According to r2SCAN meta-GGA, interstitial N at the perfect screw dislocation in Ge (Fd-3m) (Burgers vector 1/2⟨110⟩, line along ⟨110⟩, core structure: glide set, reconstructed with a double period, one defect per 16.1 Å of line) has a nearest-neighbor distance of N at the dislocation core, charge state -1 of 1.87 Å, a q_Löwdin(N) at the dislocation core, defect charge q = -1 of -0.79 e, a core-centre distance of the minimum-energy site, charge -1 of 2.5 Å and an excess Voronoi volume of its most stable site in the clean dislocation core, for charge state -1 of 2.6 %.